Computed values

With DD-PBE0 on HSE06 geometries, we obtain for niobium incorporated on the aluminum sublattice (Nb(Al)) in sapphire (Al2O3) (charge 0, spin 1, about C3 symmetry, nucleus: Nb with 6 O at 2.04 to 2.13 Å, part of the defect and with the most spin) (remark: transition-metal guests' couplings missed their lab check; the orbital term is left out, and may be large) an axial part (A∥ − A_iso)/2 of the niobium-93 hyperfine tensor of -39.1 MHz.